Calculated properties

Formula  Case  Theory  r_min(Gd–Se), charge state q = +1 [Å]  Gadolinium displacement from the lattice site in the +1 charge state [Å]
cadmoselite (cadmium selenide)  substitutional Gd impurity at the Cd site  HSE06  2.75  0.07